Calculated properties

PET-OMat-S (machine-learned potential) run on hafnium(IV) oxide (HfO2) [P42/nmc], -0.5% uniaxial strain along [001] finished: strain energy per atom = 0.215 meV per atom, uniaxial normal stress (compression negative) = -1.282 GPa
PET-OMAD-S (machine-learned potential) run on HgCs2GeCl6 [Amm2] finished: bulk modulus B_0 = 23 GPa